Calculated properties

With HSE06, we obtain for a ruthenium interstitial in 4H-SiC (#186) (chemical potentials referenced to the elemental phases) (remark: a lower state may be missing; a hybrid suits this metal reservoir poorly; not checked against measurements) a formation energy with Fermi level in mid gap of 6.71 eV, a most stable charge with Fermi level in mid gap of 2 e, a formation energy with Fermi level at valence band top (charge +2) of 3.57 eV, a formation energy with Fermi level at valence band top (charge +1) of 5.67 eV, a formation energy with Fermi level at valence band top (charge -1) of 10.06 eV and a formation energy with Fermi level at valence band top (charge -2) of 12.49 eV.
Calculations on a sulfur substitutional on oxygen in Mg1 O1 (chemical potentials referenced to the elemental phases) with HSE06 (remark: not checked against measurements) yield a formation energy with Fermi level in mid gap of 5.24 eV, a most stable charge with Fermi level in mid gap of 0.00 e, a formation energy with Fermi level at valence band top (charge +3) of 4.60 eV, a formation energy with Fermi level at valence band top (charge +1) of 4.61 eV and a formation energy with Fermi level at valence band top (charge 0) of 5.24 eV.